Calculated properties

Q: What does r2SCAN give for CuGaO$_2$ in R3m ([11$\bar{2}$0] axis strained uniaxially by +2.25%)?
A: The average DOS within approximately ±0.2 eV of the Fermi level is 0.321 states/eV per atom.

Task: estimate the PBEsol result for Ag2Ga in P-62m (+1% biaxial strain in the (0001) plane, other dimensions held) (remark: doubtful).
Answer: average DOS within approximately ±0.2 eV of the Fermi level 0.303 states/eV per atom

Task: estimate the PBEsol result for DyScTe$_2$ in R$\bar{3}$m.
Answer: average DOS within approximately ±0.2 eV of the Fermi level 1.622 states/eV per atom, ⟨v$_F$⟩ 1.619 10⁵ m/s, spin polarization near E$_F$ -66.61 % and largest single-site spin moment (m$_{max}$) 4.389 Bohr magnetons

Task: estimate the PBEsol result for RuPt in P$\bar{6}$m2 (under biaxial strain of -1.5% in the (11$\bar{2}$0) plane).
Answer: average DOS within approximately ±0.2 eV of the Fermi level 1.305 states/eV per atom, ⟨v$_F$⟩ 3.693 10⁵ m/s, E$_{strained}$ − E$_{unstrained}$ 9.504 meV atom⁻¹ and mean biaxial stress (tension positive) -6.820 GPa